Formula  Symmetry  Case  Theory  Remark  Result
ZnGeO3  Pnma  (001) surface, 7.5 Å film  DFT (LDA)  doubtful: it includes the strain energy of another functional's geometry  γ_surf 1.7 J/m^2
MgPd5  R32  Au substituting for Pd (next to 2 Mg and 10 Pd), 1 in 20  DFT-HSE06  -  near-Fermi-level density of states (DOS, window half-width ≈ 0.4 eV) 0.706 states/eV per atom
triclinic Pb2CdS2Se(010)  P1, No. 1  4.2 Å thin film  optB88-vdW  -  VBM depth below vacuum 5.0 eV
hexagonal WAl5  P6322, No. 182  point defect Sb_Al (site 1 of 3), 1 out of 30  DFT-r2SCAN  -  a-axis length 4.907 Å; c lattice constant 8.845 Å; average nearest-neighbor distance at the 12-coordinate dopant site 2.859 Å; ΔV_atom/V_atom 1.727 %
orthorhombic TiCoAl4(010)  Amm2, No. 38  3.9 Å thin film  DFT (LDA)  -  workfunction 4.1 eV
orthorhombic In2AlN2As  Imm2, No. 44  -  DFT-PBEsol  -  lowest ω_opt(Γ) (< 0 if imaginary) 100.1 1/cm
Ba2FeWO6  Fm-3m  Cu substituting for Fe, 1 in 4  r²SCAN+rVV10  doubtful: the run may have ended in a false, metastable or unconverged electronic or spin state  substitutional energy 1.4 eV
monoclinic SrFeO2Cl  C2/m, No. 12  neutral point defect Va_Fe, 30-atom cell, μi = μi(pure element)  r²SCAN+rVV10  not the ground state; doubtful: it includes the strain energy of another functional's geometry  defect formation enthalpy ΔHf 4.3 eV